Crystal & Space group & Case & Functional & Remark & Result \\
\hline
rutile SnO2 & P42/mnm & Ta on Sn's site, charge +1, no free-carrier scattering, 1e20 defects/cm³, averaged over directions & HSE06 (partly with r2SCAN force constants) + T-matrix and Boltzmann transport & the same calculation in r2SCAN missed its lab check on dopants that give free carriers; the defect's scattering is probably a little low & lattice thermal conductivity at 200 K 57.8 W/(m K); lattice thermal conductivity at 400 K 28.1 W/(m K); lattice thermal conductivity at 600 K 18.6 W/(m K) \\
zinc-blende SiGe & #216 & $\mathrm{Ir_{Si}}$, +1 charge state in the ordered alloy & r2SCAN & such values missed their lab check; one k-point can split like atoms by about 0.3 eV; the frozen core may make Si's shifts 10 to 20% too large & initial-state Si 2p binding-energy shift from the perfect crystal (mean over 11 atoms 3.9 Å from the defect's centre) 0.22 eV \\
O⁻ formation from gaseous ReO(OH) by electron-induced ion-pair dissociation, leaving Re(OH)⁺ & - & - & ωB97M-V//ωB97X-D3(BJ) & not checked against measurements & thermochemical threshold energy at 0 K 13.01 eV \\
RuAl(110) (clean surface) & - & surface Ru atom (bonded to 6 Al and 4 Ru, and to Si of the adsorbate; level with the adsorbate-free surface's top heavy atom) beside reacted SiI4 (split into ISi (on Ru) and 3 × I (on Ru)), θ = 1.00 nm⁻² & r2SCAN on r2SCAN+rVV10 geometries & other products may be lower & Bader charge of Ru (ground state) -2.17 e; Bader charge of Ru (with the core hole, counting its charge) -1.98 e \\
adlayer of Me-amd on Si-terminated MnP-type RhSi(011) (axes b < a < c) & - & 1.58 nm² cell, Me-amd: N,N'-dimethylacetamidinate & rev-vdW-DF2 & not checked against measurements & mean formation energy per adsorbate (0.6 per nm², against CH4(g), NH3(g) and H2(g)) 2.61 eV; mean formation energy per adsorbate (1.3 per nm², against CH4(g), NH3(g) and H2(g)) 2.69 eV; mean formation energy per adsorbate (1.9 per nm², against CH4(g), NH3(g) and H2(g)) 2.74 eV; mean formation energy per adsorbate (2.5 per nm², against CH4(g), NH3(g) and H2(g)) 2.82 eV; mean formation energy per adsorbate (3.2 per nm², against CH4(g), NH3(g) and H2(g)) 2.96 eV; mean formation energy per adsorbate (3.8 per nm², against CH4(g), NH3(g) and H2(g)) 3.23 eV \\
gas-phase ion-pair formation e⁻ + Sn(NMe2)4 → Sn(NMe2)3⁺ + NMe2⁻ + e⁻ & - & - & PBE0-D3(BJ)//ωB97X-D3(BJ) & not checked against measurements & thermochemical threshold energy at 0 K 8.10 eV \\
Al$_3$Os$_2$ & #139 & anti-site disordering, long-range order parameter 0.00, where 1 is ordered and 0 random, begun with parallel moments & LDA on PBEsol geometries & the lattice partly rebuilt itself on relaxing; a cell changed shape, which a film might not allow & density of states at the Fermi level 0.45 states/(eV atom); energy above the perfect crystal 0.308 eV/atom \\
the reaction NH2* + O* → NH* + OH* on Pt(111) & - & - & harmonic transition-state theory on RPBE//rev-vdW-DF2 & - & log10 of the forward rate constant in s⁻¹ (200 °C, per site at unit coverages) 4.3; log10 of the forward rate constant in s⁻¹ (300 °C, per site at unit coverages) 5.9; log10 of the forward rate constant in s⁻¹ (400 °C, per site at unit coverages) 6.9; log10 of the backward rate constant in s⁻¹ (300 °C, per site at unit coverages) 4.7 \\
amorphous In-Ga-Zn oxide (In:Ga:Zn = 2:1:1) & - & O atom (bonded to 3 In and 1 Zn; 3.10 Å from the defect) at an O vacancy holding one H (charge +1; as H on metal; the missing O was bonded to 2 In, 1 Ga and 1 Zn; nearest metals In at 2.1 Å, Zn at 2.2 Å, In at 2.2 Å, Ga at 2.5 Å and Zn at 3.0 Å) & r2SCAN & such values missed their lab check; a learned potential made the glass; the sign means little, as η is near 1 & quadrupole coupling C_Q of ¹⁷O 1.98 MHz; field-gradient asymmetry η 0.93 \\
GaN & - & $\mathrm{Cl_{i}}$ & DD-RSH-CAM & - & distance from the Cl atom to its nearest neighbour, N (charge +1) 1.67 Å; distance from the Cl atom to its nearest neighbour, Ga (charge -1) 2.11 Å \\
the third intermediate in the aqueous cleavage of the Ge-O bond of Ge(OH)F2-OGe(OH)3 (a cluster model of GeO2) by HF2⁻ & - & 3 further explicit waters, etchant at 1 mol/L, associative path; at this point: adduct & ωB97M-V/SMD//B3LYP-D4 & - & Ge-O Wiberg bond order (bond to the leaving group) 0.39; intrinsic atomic orbital charge on the central Ge 1.84 e; intrinsic atomic orbital charge on the leaving O -0.79 e \\
gas-phase reaction Rh(iPr-amd)(CO)2 → Rh(CO)2 + iPr-amd & - & iPr-amd: N,N'-diisopropylacetamidinato & a collision-limit estimate on PBE0-D3(BJ) & not checked against measurements & log10 of an upper bound on the high-pressure rate constant in s⁻¹ (200 °C) -20.7; log10 of an upper bound on the high-pressure rate constant in s⁻¹ (300 °C) -13.4; log10 of an upper bound on the high-pressure rate constant in s⁻¹ (400 °C) -8.2 \\